DFT results

## ZnInGaO4 (space group R3m), Er on In's site, ordered model, neutral
hybrid DFT (HSE06) results
remark: its small supercell probably lowers the symmetry
radial distance R of the 3 nearest O atoms from Er: 2.23 Å
harmonic erbium–oxygen stretch constant for the 3 closest oxygen atoms: 4.4 eV/Å²
d(Er–O) for the 4th–6th nearest O atoms: 2.26 Å
k_stretch(Er–O) for the 4th–6th nearest O: 2.9 eV/Å²